First-principles data

With rev-vdW-DF2, we obtain for CH3O on the cymene-covered Ru(0001) surface (0.6 cymene nm⁻²) (1.59 nm² cell, cymene: p-cymene) a shortest O-Ru distance (adsorbate O, surface Ru) of 2.15 Å, a C–H bond length in the adsorbate of 1.10 Å and a C–O bond length in the adsorbate of 1.44 Å.